Computed values

With HSE06, we obtain for HfZr3N4Se2 [#8] a mean distance from Hf to its 4 nearest neighbours of 2.135 Å and a mean distance from Zr to its 4 nearest neighbours of 2.146 Å.